First-principles data

1. interstitial H near the interface of Al2O3 on In0.5Ga0.5As(110), 8.0 Å into the In0.5Ga0.5As from interface 2, the lower (110) face of In0.5Ga0.5As against Al2O3, bonded to 1 As at charge +1, bonded to 1 Ga at charge -1: HSE06 (remark: one site in one model; shallow levels aren't counted) defect charge q stable over the whole In0.5Ga0.5As bandgap 1 e